Crystal	Case	Functional	Remark	Result
free pair of neutral cadmium and tin atoms	lowest electronic state found, classical scattering by the repulsive part of the potential, Cd striking Sn at rest, by laboratory energy	scalar-relativistic r2SCAN	not checked against measurements	nuclear stopping cross-section S_n(E) at E = 195 eV 529 eV Å²; nuclear stopping cross-section S_n(E) at E = 584 eV 1040 eV Å²; nuclear stopping cross-section S_n(E) at E = 1947 eV 1940 eV Å²; nuclear stopping cross-section S_n(E) at E = 5841 eV 3170 eV Å²
gas-phase ion-pair formation e⁻ + SeHMe → SeH⁻ + CH3⁺ + e⁻	-	B2GP-PLYP-D3(BJ)//ωB97X-D3(BJ)	not checked against measurements	thermochemical threshold E_th(0 K) 10.28 eV